Computed values

the reaction AlHI2* → AlHI* + I* on Mo(110) / harmonic transition-state theory on RPBE//rev-vdW-DF2 (remark: a bond is so stretched that an adsorbate may be little more than its pieces) / log10(k_f/s⁻¹) at 200 °C 10.8 / log10(k_f/s⁻¹) at 300 °C 11.1 / log10(k_f/s⁻¹) at 400 °C 11.3
surface reaction SiClN(C(CH3)(NCH3))(CH3)(ads) → Me-amd(ads) + SiCl(ads) on RuSi(110) (CsCl structure type, Ru/Si termination), Me-amd: N,N'-dimethylacetamidinate / rev-vdW-DF2 (remark: not checked against measurements) / reaction energy E_rxn, non-interacting separate adsorbates 0.26 eV
unsupported 8-cation-layer (011) slab cleaved from ferroelectric o-HfO2 (Pca21), 4 adsorbed H2O per face in a 37 Å² cell, negative face given 1 H⁺ taken from the positive face, polar direction c / one-shot HSE06 on r2SCAN+rVV10 orbitals and geometries (remark: not checked against measurements; some molecules are loosely bound and turn easily; sensitive to the arrangement of H; the k-mesh can miss a band edge) / ionization energy at the positive polar face 7.81 eV / VBM depth below the vacuum level of the negative polar face 6.23 eV / electron affinity (positive polarization face) 2.31 eV / electron affinity (EA) on the face with negative polarisation charge 0.73 eV / calculated bandgap (counting any surface states) 5.50 eV
SiCl2I* ⟶ SiClI* + Cl* at the Si-terminated (011) facet of IrSi (lattice constants b < a < c) / RPBE//rev-vdW-DF2 (remark: not checked against measurements) / reaction energy E_rxn, non-interacting separate adsorbates -0.82 eV
the gas-phase dissociative electron attachment e⁻ + HOCH2CH2OH → CH2OH⁻ + CH2OH, parent molecule: ethylene glycol / CCSD(T)//ωB97X-D3(BJ) (remark: not checked against measurements) / thermochemical threshold at 0 K 3.80 eV
carbon (C) [P6_3/mmc, no. 194], layered graphitic form, fully relaxed tensile deformation in the [10-10] direction / r2SCAN+rVV10 / ΔV/V_0 at 15% tensile strain 14.5 % / ΔV/V_0 at 17.5% tensile strain 17.2 % / ΔV/V_0 at 20% tensile strain 19.2 % / ΔV/V_0 at 22.5% tensile strain 21.6 % / ΔV/V_0 at 25% tensile strain 24.1 %
a-Si3N4 with 4.3 NH2/nm² and 4.3 NH/nm², pinacolborane adsorbed, surface cell area 1.16 nm² / r2SCAN+rVV10 (remark: one patch of a glass that a learned potential made; the slab has a lower form) / shortest distance from the molecule's B to the surface's N 1.66 Å / shortest distance from the molecule's O to the surface's H 2.18 Å / maximum relative elongation of the molecule's B–O bonds on adsorption 7 % / total Bader charge of the adsorbed molecule -0.07 e
an adlayer of CH3CH(CH2)CH3 on Al-terminated γ-TiAl(110), 1.37 nm² cell / optB88-vdW//rev-vdW-DF2 (remark: not checked against measurements; the surface itself rearranges; at best metastable in rev-vdW-DF2) / E_f per adsorbate at 5.8 nm⁻² (average, referenced to CH4(g) and H2(g)) 2.71 eV
gas-phase dissociative electron attachment e⁻ + Si(OH)(OEt) → Si(OEt)⁻ + OH / CCSD(T)//ωB97X-D3(BJ) (remark: not checked against measurements) / thermochemical threshold at 0 K 4.89 eV
NiAl [Pm-3m], Si on Al's site, rich limits set by the pure elements or spontaneous vacancies, ignoring other compounds / RPBE on r2SCAN geometries (remark: not checked against measurements) / solution energy of Si under Ni-rich conditions, relative to bulk Si -0.90 eV / solution energy of Si under Al-rich conditions, relative to bulk Si 0.14 eV
ZrO2 in the polar orthorhombic Pca2_1 structure with La replacing 3.12% and Gd replacing 3.12% of the cations, charge-balanced by vacancies on 1.56% of the O sites, fully relaxed Zr30LaGdO63 supercell, one special quasi-random structure / r2SCAN+rVV10 (remark: not checked against measurements) / mean high-frequency relative permittivity 5.01
amorphous InGaZnO_x (In/Ga/Zn molar ratio 1/3/2), Ga atom (bonded to 4 O; 3.56 Å from the defect) (the higher in coupling of 2 such) at an O vacancy holding one H (charge -1; as H on metal; the missing O was bonded to 3 Ga; nearest metals Ga at 1.6 Å, Ga at 1.8 Å, Ga at 2.1 Å, Ga at 3.4 Å and Ga at 3.6 Å) / r²SCAN (remark: such values missed their lab check; a learned potential made the glass; metals trap two of the electrons, and in HSE06 such forms are almost never as stable as charge +1) / gallium-71 quadrupolar coupling C_Q 15.4 MHz / electric field gradient asymmetry parameter 0.21
the product complex of the gas-phase abstraction InF3 + CH3 → InF2 + CH3F, doublet / ωB97M-V//ωB97X-D3(BJ) (remark: not checked against measurements) / relative enthalpy at 298 K (vs. separated reactants) -85.2 kJ/mol
tetragonal PTO, Si-for-O substitution (Si_O), at the 1b Wyckoff position, CN = 1 (Ti), d_avg = 1.76 Å, growth conditions most favourable for incorporation, Δμ(Si) = -3.77 eV, Δμ(O) = -2.69 eV, zero = pure element / r2SCAN with HSE06 band edges (remark: a lower state may be missing; not checked against measurements) / defect formation energy at the valence band maximum (q = +2) 3.89 eV
dissociative electron ionisation of an isolated Mo(O)H2 molecule into Mo(O)H⁺, atomic hydrogen and 2 outgoing electrons / r2SCAN-D4//ωB97X-D3(BJ) (remark: not checked against measurements) / thermochemical threshold at 0 K 10.91 eV
the reaction MoO2* → MoO* + O* on Mo/Si-terminated tetragonal MoSi2(110) / harmonic transition-state theory on optB88-vdW//rev-vdW-DF2 (remark: the same calculation in rev-vdW-DF2 missed its lab check on barriers) / log10(k_f/s⁻¹) at 200 °C -2.3 / log10(k_f/s⁻¹) at 300 °C 0.3 / log10(k_f/s⁻¹) at 400 °C 2.1 / log₁₀(k_−1/s⁻¹), reverse step, per site with θ = 1 for each reacting adsorbate, T = 300 °C 8.5
bare TiN(100) slab, reaction Ru(C6H6)(chd) → Ru(chd)* + C6H6* (Ru(C6H6)(chd) = (benzene)(1,3-cyclohexadiene)ruthenium) at a full inhibitor layer of acetic acid (bound by AcOH → C2H3O2* + ½ H2; 5.6 per nm²), surface cell area 1.78 nm² / optB88-vdW//r2SCAN+rVV10 (remark: not checked against measurements; from a constrained structure, not a true saddle) / E_TS relative to the separated reactants 5.40 eV / transition-state energy relative to the adsorbed state 6.09 eV / inhibitor-induced shift in transition-state energy (inhibited minus uninhibited surface, each at its best site) 6.39 eV
rutile tin dioxide, vanadium-for-Sn substitution, q = +1 / r²SCAN (remark: such values missed their lab check) / mean initial-state O 1s binding energy shift from the pristine crystal for 2 atoms at 1.9 Å from the defect centre, 3rd highest in value of 3 inequivalent sets there 0.56 eV / O 1s binding-energy shift from the defect-free crystal in the initial-state approximation (average of 2 atoms 1.9 Å from the defect center, 2nd highest shift of 3 distinct groups at that distance) 0.80 eV / O 1s E_B(defective) − E_B(pristine), initial state only, 2-atom average for the highest-valued of 3 kinds of site at 1.9 Å from the defect centre 0.86 eV / mean initial-state O 1s binding energy shift of 3 atoms at 3.6 Å from the defect centre, relative to the pristine crystal 0.29 eV / defect-induced change in the 1s binding energy of one oxygen atom 3.7 Å from the center of the defect (initial-state model, relative to the perfect crystal) 0.29 eV
perovskite CaSnO3, stress-free, space group Pnma, pseudocubic axes a ≤ b ≤ c / r2SCAN+rVV10 (remark: not checked against measurements; from finite fields, so perhaps 2-3% low) / ε_∞,aa 3.85 / optical dielectric constant along the b axis 3.83 / high-frequency dielectric constant along c 3.83
Ia-3 phase of In2O3 with yttrium incorporated at 3.12% of its indium sites (9.5×10²⁰ dopants per cm³), periodic supercell, dopant charge state q = 0, site next to 6 O, undoped r2SCAN cell parameters, site point group 2, SOC not included / r²SCAN (remark: not checked against measurements; another form is close in energy, and other methods may prefer it) / dopant-induced VB edge shift (host-core reference) -0.015 eV / unfolded spectral weight of the valence band maximum 97 % / Y character of the VBM 0.2 % / ΔE_C on doping (host-core aligned) 0.099 eV / band-unfolding weight of the CBM state 96 % / CBM weight on Y 0.7 %
Al3Ti [I4/mmm], interstitial Ti, D022 structure / r²SCAN (remark: this method missed its lab check on diffusion in compounds; its lowest form is Ti on Al's site plus Al interstitial; uses lower magnetic states in which it wasn't relaxed) / activation energy for migration within the ab plane 1.93 eV / E_a for diffusion in the a–b plane, formation energy included, stoichiometric material at 300 °C 5.50 eV / E_m (⊥ c) from the lowest metastable minimum on the path 1.34 eV / E_sp − E_unrec (⊥ c), saddle point minus unreconstructed defect 0.66 eV / c-axis migration barrier 2.06 eV / E_a of diffusion along [001], formation energy included, stoichiometric material at 300 °C 5.63 eV
bare W(110), reaction MoF6 → MoF5* + F* at a full inhibitor layer of acetic acid (bound by AcOH → C2H3O2* + ½ H2; 7.4 per nm²), less one molecule per cell,, 1.48 nm² cell, gas at 10 Pa / transition-state theory on rev-vdW-DF2//r2SCAN+rVV10 (remark: not checked against measurements; a product has no bond to the surface, and might desorb; each molecule is taken to wait as the bound ion; the adsorbed precursor is ionized, so this holds only at about one per cell; the product can fall back, so it assumes a further step that takes 1 s; with estimated vibrations) / log10 of net reaction events per site per second at 250 °C, disregarding competing reactions -1.5 / log10 of net reaction events per site per second at 400 °C, disregarding competing reactions 0.0 / log10 of net reaction events per site per second at 550 °C, disregarding competing reactions -2.1
gaseous AlMe2(NSi2H6), name: (disilylamido)dimethylaluminium / PBE0-D3(BJ)//ωB97X-D3(BJ) (remark: not checked against measurements) / adiabatic ionization energy 8.61 eV / adiabatic electron affinity E_ea 0.33 eV / anion vertical detachment energy 1.26 eV
amorphous InGaZnO_x (In/Ga/Zn molar ratio 2/1/1), O atom (neighbours Ga at 1.91 Å (which has 5 O), Zn at 1.97 Å (4 O), In at 2.17 Å (6 O), Zn at 2.34 Å (5 O); 2.36 Å from the defect) at interstitial H (charge 0; as H on metal; nearest metals Ga at 1.9 Å, Zn at 2.6 Å, Ga at 2.7 Å, Ga at 2.8 Å and In at 2.9 Å) / HSE06 on r2SCAN geometries (remark: a learned potential made the glass; this form is never the stable one in HSE06) / A_iso(¹⁷O) -17.7 MHz / smallest-magnitude principal component of the oxygen-17 hyperfine interaction 8.4 MHz / ¹⁷O hyperfine principal value (intermediate in magnitude) 8.7 MHz / largest-magnitude ¹⁷O A-tensor principal component -70.3 MHz